NaMgAlS3 [C2/c, no. 15] was studied in r2SCAN meta-GGA, where its avg. 1NN shell distance (S site) equals 2.166 Å.
LiNbS3 [C2/m] was studied in GGA-PBEsol, where its avg. 1NN shell distance (S site) equals 2.476 Å.
Within rVV10, SnGeBi4S8 [C2/m, no. 12] is found to have an avg. 1NN shell distance (S site) of 2.887 Å.
Sb2S3 [C2/m] was studied in r²SCAN+D3(BJ), where its avg. 1NN shell distance (S site) equals 2.739 Å.
HfSnGeSiS8 [P2, no. 3] was studied in GGA-PBEsol, where its avg. 1NN shell distance (S site) equals 2.212 Å.